DFT results

polar orthorhombic (Pca21) Hf0.5Zr0.5O2 with Lu on 6.25% of the cation sites and compensating vacancies on 1.56% of the O sites, (001) film at 0% biaxial strain, one quasi-random Hf15Zr15Lu2O63 cell, single domain, axis 1 the long one and 3 along the polarization as counted from fluorite by r2SCAN+rVV10 (remark: not checked against measurements) -> piezoelectric constant e33 -1.34 C/m², piezoelectric constant e31 -1.26 C/m², piezoelectric constant e32 -1.50 C/m², piezoelectric constant e15 -0.18 C/m², piezoelectric constant e24 0.66 C/m²
ZrO2:Sc (Pca2₁, 6.25% cation-site substitution, 1.56% of O sites vacant for charge balance), (111) layer strained biaxially by +1%, random alloy modelled by a single Zr30Sc2O63 SQS, no domain walls, long axis as 1 and polarization direction as 3, fluorite taken as the nonpolar reference by LDA (remark: not checked against measurements) -> piezoelectric constant e33 -1.34 C/m², piezoelectric constant e31 -1.06 C/m², piezoelectric constant e32 -1.58 C/m², piezoelectric constant e15 -0.15 C/m², piezoelectric constant e24 0.82 C/m²
wurtzite-structure AlN containing 8.33 at.% magnesium and 8.33 at.% hafnium relative to total cations, 0 GPa, Al40Mg4Hf4N48 quasirandom supercell, single configuration, one polar domain by LDA (remark: not checked against measurements) -> piezoelectric constant e33 2.07 C/m², piezoelectric constant e31 -0.73 C/m², piezoelectric constant e15 -0.35 C/m², piezoelectric constant e31,f of a clamped film -1.60 C/m²
Hf0.5Zr0.5O2:Sr (Pca2₁, 9.38% cation-site substitution, 4.69% of O sites vacant for charge balance), cell and ions relaxed to zero stress, single Zr15Hf14Sr3O61 SQS cell, single-domain state, 1 along the long axis, 3 along P measured from the fluorite phase by r2SCAN+rVV10 (remark: not checked against measurements) -> piezoelectric constant e33 -1.26 C/m², piezoelectric constant e31 -0.47 C/m², piezoelectric constant e32 -1.12 C/m², piezoelectric constant e15 0.23 C/m², piezoelectric constant e24 0.65 C/m²
Hf0.5Zr0.5O2:Sb (Pca2₁, 12.5% cation-site substitution, 3.12% of O sites vacant for charge balance), cell and ions relaxed to zero stress, single Hf14Zr14Sb4O62 SQS cell, single-domain state, 1 along the long axis, 3 along P measured from the fluorite phase by r²SCAN (remark: not checked against measurements; functionals disagree widely) -> piezoelectric constant e33 -3.32 C/m²
wurtzite Al0.75Sc0.25N with hafnium substituted on 6.25% of cation sites and a compensating cation-vacancy concentration of 2.08% of cation sites, (0001) film, +1% biaxial strain, one Al32Sc12Hf3N48 SQS, single-domain by GGA-PBEsol (remark: not checked against measurements) -> piezoelectric constant e33 3.28 C/m², piezoelectric constant e31 -0.71 C/m², piezoelectric constant e15 -0.16 C/m², piezoelectric constant e31,f of a clamped film -3.16 C/m²
wurtzite Al0.75Sc0.25N with O on 6.25% of the anion sites and compensating vacancies on 2.08% of the cation sites, (0001) film at +2% biaxial strain, one quasi-random Al35Sc12N45O3 cell, single domain by r²SCAN (remark: not checked against measurements) -> piezoelectric constant e33 2.48 C/m², piezoelectric constant e31 -0.54 C/m², piezoelectric constant e15 -0.13 C/m², piezoelectric constant e31,f of a clamped film -1.91 C/m²
polar orthorhombic (Pca21) HfO2 with Y on 6.25% of the cation sites and compensating vacancies on 1.56% of the O sites, (001) film at -1% biaxial strain, one quasi-random Hf30Y2O63 cell, single domain, axis 1 the long one and 3 along the polarization as counted from fluorite by LDA (remark: not checked against measurements) -> piezoelectric constant e33 -1.17 C/m², piezoelectric constant e31 -0.72 C/m², piezoelectric constant e32 -1.33 C/m², piezoelectric constant e15 -0.01 C/m², piezoelectric constant e24 0.75 C/m²